With harmonic transition-state theory on optB88-vdW//rev-vdW-DF2, we obtain for *RuI₃ → *RuI₂ + *I over Ru(0001) (remark: the same calculation in rev-vdW-DF2 missed its lab check on barriers) a log10 kf(200 °C) in s⁻¹ of 11.3, a log10 kf(300 °C) in s⁻¹ of 11.5, a log10 kf(400 °C) in s⁻¹ of 11.6 and a lg(k_rev/s⁻¹) at 300 °C, site-normalised, unit coverages of 9.0.

Calculations on the reaction CH3CH2CHCH2* → CH3CHCHCH2* + H* on Mo(110) with harmonic transition-state theory on r2SCAN+rVV10//rev-vdW-DF2 (remark: the same calculation in rev-vdW-DF2 missed its lab check on barriers) yield a log10 kf(200 °C) in s⁻¹ of 10.8, a log10 kf(300 °C) in s⁻¹ of 11.3, a log10 kf(400 °C) in s⁻¹ of 11.7, a lg(k_rev/s⁻¹) at 300 °C, site-normalised, unit coverages of 4.6 and a log10 of the fraction of gas-phase collisions with the surface that lead to reaction at 300 °C of 0.0.